{"compound": "amorphous gallium zinc oxide with an atomic Ga:Zn ratio of 1:2", "system": "Ga atom (neighbours O at 1.85, 1.87 and 1.88 Å; H at 1.65 Å; nearest metal Zn at 2.97 Å; 1.65 Å from the defect) at an O vacancy holding two H (charge +2; as one H on metal and a hydroxyl; the missing O was bonded to 1 Ga and 3 Zn; nearest metals Ga at 1.7 Å, Zn at 2.1 Å, Zn at 2.3 Å, Zn at 2.9 Å and Ga at 3.4 Å)", "method": "r2SCAN", "remark": "such values missed their lab check; a learned potential made the glass", "⁷¹Ga QCC (C_Q) [MHz]": -11.7, "quadrupolar asymmetry parameter ηQ": 0.62}
{"compound": "gaseous AlMe2(OCH2CF3)", "system": "name: dimethyl(2,2,2-trifluoroethoxo)aluminium", "method": "binary-encounter-Bethe (BEB) theory on G0W0 levels//ωB97X-D3(BJ)", "remark": "not checked against measurements", "electron energy at the ionization cross section maximum [eV]": 86}
{"compound": "bare tetragonal SrTiO3(001), SrO-ended", "system": "ordered monolayer of the alcohol C18H38O (R-OH → RO* + H*, R = octadecyl, H* on a surface anion), 3.3 molecules per nm², 1 per cell", "method": "rev-vdW-DF2", "remark": "not checked against measurements", "energy change per molecule on reaction of the gas with the uncoated surface (negative if energy is released) [eV]": -2.75, "area-normalised energy of reaction between the uncoated substrate and the vapour (negative when exothermic) [eV/nm²]": -9.1}
{"compound": "GeS2 in non-crystalline form", "system": "one Ne atom, at one cell's lowest site, centred 3.21 Å from the nearest atom of the undisturbed glass, closest contact Ne to S 3.21 Å", "method": "r2SCAN+rVV10", "remark": "not checked against measurements; a learned potential made the glass", "solution energy E_sol (gas-phase reference, negative = bound) [eV]": -0.12, "ΔZPE of dissolution [eV]": 0.01}
{"compound": "α-Al2O3 (0001) (hydroxylated, bridging OH: 15.3 nm⁻²)", "system": "surface O atom (bonded to 2 Al, and to W of the adsorbate; accepting an H bond from O; level with the adsorbate-free surface's top heavy atom) beside the adsorbed product of the step O-H* + W(NtBu)2(NMe2)2 → O-W(NtBu)2(NMe2)* + HNMe2, coverage 0.73 per nm²", "method": "r2SCAN on r2SCAN+rVV10 geometries", "remark": "the product may have lower forms", "Bader charge on O in the ground state [e]": -1.46, "q_Bader(O) with the core hole (hole charge included) [e]": -0.87}
{"compound": "a bilayer of H-MoSeTe (Se-Mo-Te from the bottom) in AbA CbC stacking", "system": "sites lettered from the bottom, anions in capitals", "method": "optB86b-vdW", "remark": "not checked against measurements; sensitive to the choice of valence shells", "E − E(AbA BaB) [meV per unit cell]": 30.61, "perpendicular distance between facing atomic planes of neighbouring layers [Å]": 3.409}
{"compound": "am-Ga2O3", "system": "Ga atom (neighbours O at 1.83, 1.84 and 1.91 Å; H at 1.58 Å; nearest metal Ga at 3.04 Å; 1.58 Å from the defect) at an O vacancy with one H 3.4 Å away (charge 0; as H on metal; the missing O was bonded to 3 Ga; the metals nearest to the vacant site are Ga at 2.2 Å, Ga at 2.4 Å, Ga at 2.6 Å, Ga at 3.1 Å and Ga at 3.3 Å)", "method": "LAK on r2SCAN geometries", "remark": "a learned potential made the glass; this form is never the stable one in HSE06", "local s spin magnetization inside the PAW sphere [electrons]": 0.001, "p contribution to the atom's net spin in its projector augmented-wave (PAW) sphere [electrons]": 0.008, "d component of the site-projected spin magnetisation (PAW sphere) [electrons]": 0.000}
{"compound": "a-InGaZnO4 (6.9 OH/nm²)", "system": "band of the W-F stretch of F bonded to W (the highest in wavenumber of 3 such; one mode per cell) at the reacting site before the step O-WF5* + H2O → O-WF4(OH)* + HF (earlier: WF6 binds at O-H and loses F as HF), 1.2 nm² cell", "method": "r2SCAN+rVV10", "remark": "such values missed their lab check in r2SCAN+rVV10; one small patch, and a learned potential made the glass", "ν̃_harm [cm⁻¹]": 685, "harmonic wavenumber ν̃ of the deuterated analogue (D instead of H) [cm⁻¹]": 686}
{"compound": "scandium and tungsten co-doped HfO2, monoclinic P21/c polymorph, 6.25% and 3.12% of cation sites respectively", "system": "stress-free, one quasi-random Hf29Sc2WO64 cell", "method": "LDA", "remark": "not checked against measurements", "energy difference from the polar Pca2_1 phase, E − E(Pca2_1) [meV per formula unit]": -49.0}
{"compound": "2H-aluminium nitride", "system": "silver incorporated on the aluminum sublattice (AgAl), charge +1, spin 3/2, about C3v symmetry, nucleus: N with 4 Al at 1.88 to 1.89 Å, 4.78 Å from the atom with the most spin, mean of 3 alike", "method": "DD-PBE0 on HSE06 geometries", "a_iso(¹⁴N) [MHz]": 0.72, "axial part b of the ¹⁴N hyperfine interaction (A∥ = a_iso + 2b) [MHz]": 0.51, "quadrupolar coupling constant CQ for nitrogen-14 [MHz]": -0.05, "spin-up minus spin-down electron count in the atom's Voronoi cell [electrons]": 0.025}
{"compound": "gas-phase dissociative electron attachment e⁻ + MnCp(CO)(NH3) → MnCp(CO)⁻ + NH3", "method": "PBE0-D3(BJ)//ωB97X-D3(BJ)", "remark": "not checked against measurements; a ground state's spin is unsure", "thermochemical threshold Eth(0 K) [eV]": -0.16}
{"compound": "amorphous Si3N4 with 4.3 F and 4.3 NH per nm²", "system": "etch step (*N)SiF3 + CF4(g) → *N(CF3) + SiF4(g) (CF4 breaking the last Si-N back bond; once the site has reacted with 2 HF), at the Si that starts bonded to F at 1.57, F at 1.58, F at 1.58 and N at 1.67 Å, whose 1.67 Å bond breaks, 1.16 nm² cell", "method": "r2SCAN+rVV10", "remark": "not checked against measurements; one patch of a glass that a learned potential made; one site of one small amorphous model; the surface is metastable, as it has a lower form", "binding energy of the reactant to the surface (negative if bound) [eV]": -0.36}
{"compound": "gas-phase ligand exchange AlH(CH3CH(CH3)O)(CH3) + SiH4 → AlH2(CH3CH(CH3)O) + SiH3CH3", "method": "ωB97X-D3(BJ)", "d(Al–H) of the new bond in the first product [Å]": 1.58, "MBO of the newly formed Al–H bond in product 1": 0.96, "q_Hirshfeld(Al) in product 1 [e]": 0.55, "new Si–C bond length in the second product [Å]": 1.87, "BO_Mayer(Si–C) of the new bond in product 2": 1.10, "Hirshfeld atomic charge of Si in the second reaction product [e]": 0.31}
{"compound": "ruthenium metal (Ru)", "space_group": "P6_3/mmc", "system": "Ta_Ru-O_i pair, 96-site supercell, 3.13 Å apart, sharing 2 host neighbours, O beside 4 Ru", "method": "r2SCAN", "remark": "not checked against measurements; may not be converged with the k-mesh", "E_bind (> 0 attractive, < 0 repulsive) [eV]": -0.023}
{"compound": "Na2Si2O5 in non-crystalline form", "system": "reaction Na-O + NH3 → Na-NH2 + H-O of one molecule with one Na-O bond, at one 2.33 Å bond picked as typical, with the attacked Na bonded to 5 O, and the leaving O to 1 Si and 3 Na at angles of 94°, 101° and 113° to the bond", "method": "transition-state theory on r2SCAN+rVV10", "remark": "not checked against measurements; a learned potential made the glass; other bonds change too; may be several orders of magnitude too high; the search is unsure in glasses with a metal; the attacked bond doesn't fully break; no tunnelling or back reaction", "log10 rate coefficient (s⁻¹, molecule already at the bond, 25 °C)": -21.8, "log10 of the reaction rate per bond in s⁻¹ at 25 °C, in equilibrium with the gas at 1 bar": -26.1}
{"compound": "bcc W Σ5 (210)[001] symmetrical tilt grain boundary with Re impurity", "system": "one solute atom per 0.90 nm²", "method": "r2SCAN", "remark": "only its sign was checked against measurements", "ΔW_sep per solute atom (Rice-Wang), as-cleaved solute site, negative for embrittlement [eV]": 0.17, "W_sep(segregated) − W_sep(clean), as-cleaved solute position [J/m2]": 0.03}
{"compound": "cleavage of the Si–C bond in Si(OH)3-CH3, a molecular model of low-k organosilicate glass, by aqueous HF", "system": "1 further explicit water, etchant at 1 mol/L, associative path", "method": "ωB97M-V/C-PCM//B3LYP-D4", "remark": "this method missed its lab check", "ΔG‡ at 25 °C (maximum rise in G from the reactants or any prior minimum) [kJ/mol]": 198.8, "log10 k (Eyring, per bond, k in s⁻¹, 25 °C, 1 M etchant)": -22.0}
{"compound": "diamond cubic elemental silicon", "system": "platinum substitutional neighboring interstitial hydrogen (Pt(Si)–H(i)), in its lowest form at each charge", "method": "DD-r2SCAN", "remark": "the spin is unsure", "acceptor ionization energy (0/-) [eV]": 0.71, "shift per unit pressure of the (0/-1) defect level measured from the valence band edge, ET − EV [meV/GPa]": -4, "linear pressure coefficient of E_CBM − ε(0/-1) [meV/GPa]": -13}
{"compound": "SiCl2CH3 on the Si/Ti-terminated C54 TiSi2(131) surface (a < b < c setting)", "method": "rev-vdW-DF2", "remark": "some starts fell apart, so it may be short-lived", "q_Bader(ads) [e]": -0.73, "change in work function due to adsorption of one adsorbate per 1.11 nm² [eV]": 0.02, "harmonic ν_max of the adsorbate [cm⁻¹]": 3039}
{"compound": "I-covered Al(100) at a coverage of 6.3 I atoms/nm², starting from the clean surface", "system": "reaction 1/2 I2(g) → I(surface), 1.27 nm² cell", "method": "r2SCAN+rVV10", "remark": "this method missed its lab check; a rebuilt layer, which a real surface needn't reach", "cumulative average reaction energy up to this coverage, starting from zero [eV]": -1.59, "average reaction energy from 3.1 per nm² to this coverage [eV]": -1.61}
{"compound": "amorphous gallium zinc oxide with an atomic Ga:Zn ratio of 1:5", "system": "Zn atom (bonded to 3 O; to 4 O without the defect; 1.77 Å from the defect) at an O vacancy (charge 0; the missing O was bonded to 4 Zn; nearest metals Zn at 1.3 Å, Zn at 1.7 Å, Zn at 1.8 Å, Zn at 2.9 Å and Zn at 3.5 Å)", "method": "LAK on r2SCAN geometries", "remark": "such values missed their lab check; a learned potential made the glass", "nuclear quadrupole coupling constant C_Q of ⁶⁷Zn [MHz]": -9.9}
{"compound": "magnesium aluminum oxide spinel", "space_group": "Fd-3m", "system": "selenium incorporated on the oxygen sublattice (SeO)", "method": "HSE06", "PL FWHM (300 K, electron capture, initial charge +1) [eV]": 0.74}
{"compound": "bare InAs(110)", "system": "reaction H2O → OH* + H* (dissociative adsorption), 1.57 nm² cell", "method": "transition-state theory on r2SCAN+rVV10", "remark": "this method missed its lab check on barriers", "log10 k_ads→TS (k in s⁻¹) at 400 °C": 2.3}
{"compound": "rocksalt (RS) Al0.75Sc0.25N supercell with substitutional doping of 8.33 Ti per 100 cations and 8.33 C per 100 anions", "system": "stress-free, one quasi-random Al32Sc12Ti4C4N44 cell", "method": "HSE06 on r2SCAN+rVV10 geometries", "remark": "the same calculation in r2SCAN+rVV10 missed its lab check", "relative energy (wurtzite phase = 0) [meV per formula unit]": 124.9}